Simulation summary

With HSE06, we obtain for a missing hafnium atom neighboring a tungsten substitutional on hafnium in monoclinic hafnium oxide (space group P2₁/c) (charge -3, spin 1/2, about C1 symmetry, nucleus: O with 1 W at 1.81 Å and 1 Hf at 2.06 Å, 1.81 Å from the atom with the most spin) a Fermi contact hyperfine coupling a_iso of ¹⁷O of 2.65 MHz, an anisotropic part b of the ¹⁷O hyperfine interaction (A∥ = a_iso + 2b) of 2.74 MHz, an e²qQ/h for ¹⁷O of 2.70 MHz, an asymmetry of the EFG tensor of 0.47, a Voronoi atomic spin population ρ of 0.001 electrons and an integrated p spin density inside the atomic PAW sphere of -0.013 electrons.

With PBEsol on HSE06 geometries, we obtain for a cadmium substitutional on aluminum in α-alumina (charge +1, spin 1, about C3 symmetry, nucleus: O with 4 Al at 1.86 to 1.98 Å, 2.6 Å from the atom with the most spin, mean of 3 alike) a Fermi contact hyperfine coupling a_iso of ¹⁷O of -1.83 MHz, an anisotropic part b of the ¹⁷O hyperfine interaction (A∥ = a_iso + 2b) of -3.81 MHz, an e²qQ/h for ¹⁷O of 1.66 MHz and a Voronoi atomic spin population ρ of 0.047 electrons.

Calculations on a tantalum substitutional on zirconium neighboring a scandium substitutional on zirconium in m-zirconia (charge +1, spin 1/2, about C1 symmetry, nucleus: O with 3 Zr at 2.06 to 2.16 Å, 2.73 Å from the atom with the most spin) with DD-PBE0 on HSE06 geometries yield a Fermi contact hyperfine coupling a_iso of ¹⁷O of -3.57 MHz, an anisotropic part b of the ¹⁷O hyperfine interaction (A∥ = a_iso + 2b) of -5.81 MHz and a Voronoi atomic spin population ρ of 0.032 electrons.